Simulation summary

Ag2CuAsS4 (space group I-4, no. 82), Pb_Ag (site 1 of 2), 1 of 8 replaced / BEEF-vdW (remark: doubtful: it includes the strain energy of another functional's geometry) / ΔE_sub: 0.24 eV
AgCu2SbSe4 (space group I-42m, no. 121), Mg_Ag, 1 of 4 replaced / DFT (PBEsol) / DOS near E_F (about ±0.4 eV): 0.338 states/eV per atom